tetragonal HfRu2RhB (#123), 99Ru Mössbauer effect; r2SCAN meta-GGA; isomer shift against Ru metal (Ru): -0.24 mm/s; quadrupole coupling (Ru): 0.48 mm/s; field gradient Vzz (Ru): 6.26 ×10²¹ V/m²; field gradient's asymmetry (Ru): 0.99
UCm2N4 (Pbam); HSE06 hybrid DFT; calculated least direct gap: 2.66 eV; calculated band gap with spin-orbit coupling: 2.06 eV
Cs4IrH6 (R-3c); r2SCAN+rVV10; unscreened plasma energy of free electrons: 2.05 eV; lowest plasmon: 1.39 eV; width of clear window above plasmon: 1.95 eV; sunlight absorbed by an opaque piece: 80 %; daylight through a 10 nm film: 96 %; width of hyperbolic range: 0.01 eV
monoclinic CaMo(BO3)2 (#15); r2SCAN+U; mean spins with what they induce (Mo): 2 μB
tetragonal Zr2AuIn (#123); r2SCAN meta-GGA; mean Bader charge (Zr): 1.16 e; mean Bader charge (Au): -1.43 e; mean Bader charge (In): -0.89 e
monoclinic RbYb(SO4)2 (#13); HSE06 hybrid DFT; calculated least direct gap: 4.33 eV
MnRhIr4 (C2/m); r2SCAN meta-GGA; bulk modulus: 300 GPa
orthorhombic Rb2TlCl3 (#71); r2SCAN+rVV10; distance to the next valence band: 1.12 eV
Cs2Ru(NO)Cl5·2H2O (P21/c); r2SCAN + SOC; valence spin splitting: 0.00 meV; valence spin splitting coefficient α: 0.00 eV Å; conduction spin splitting: 0.00 meV; conduction spin splitting coefficient α: 0.00 eV Å
triclinic C32H30Ag2N4O8 (#2); r2SCAN+rVV10; elastic constant (C24): 0.2 GPa; elastic constant (C25): -1.6 GPa; elastic constant (C26): 3.0 GPa; elastic constant (C34): -3.5 GPa; elastic constant (C35): -23.6 GPa; elastic constant (C36): 4.7 GPa
La8Ir3PdTe4 (R-3m); r2SCAN+rVV10; energy of formation: -1.29 eV per atom
orthorhombic Fe2Co (#65); r2SCAN meta-GGA; site moments (Co): 2.01 μB